The O atom (of those within 4 Å) whose 1s level changes most at an O vacancy holding one H (charge +1) in amorphous Ga-Zn mixed oxide with a molar Ga-to-Zn ratio of 1:5 was studied in HSE06 on r²SCAN geometries (remark: such values missed their lab check; a learned potential made the glass; some sites include a lasting rearrangement of the glass), where its average absolute ¹⁷O quadrupole coupling constant C_Q for 22 sites equals 4.07 MHz, its smallest magnitude of C_Q = e²qQ/h for ¹⁷O among 22 sites equals 1.77 MHz, its upper end of the range of ¹⁷O C_Q magnitudes across 22 sites equals 6.31 MHz, its spread (1 s.d.) in the absolute value of the nuclear quadrupole coupling constant C_Q of ¹⁷O among 22 sites equals 1.30 MHz, its mean absolute nuclear quadrupole coupling constant C_Q of oxygen-17 across the 7 sites bonded to 1 gallium and 2 zinc neighbours equals 5.25 MHz and its mean absolute nuclear quadrupole coupling constant C_Q of oxygen-17 across the 7 sites bonded to 1 gallium and 3 zinc neighbours equals 2.97 MHz.
The O atom (of those within 4 Å) whose 1s level changes most at interstitial H (charge -1) in InGaZnO4 (amorphous, quench rate = 3 K/ps) was studied in r2SCAN (remark: such values missed their lab check; a learned potential made the glass; most sites include a lasting rearrangement of the glass; most sites probably have a lower form), where its average absolute ¹⁷O quadrupole coupling constant C_Q for 31 sites equals 3.84 MHz, its smallest magnitude of C_Q = e²qQ/h for ¹⁷O among 31 sites equals 1.99 MHz, its upper end of the range of ¹⁷O C_Q magnitudes across 31 sites equals 5.96 MHz and its spread (1 s.d.) in the absolute value of the nuclear quadrupole coupling constant C_Q of ¹⁷O among 31 sites equals 1.12 MHz.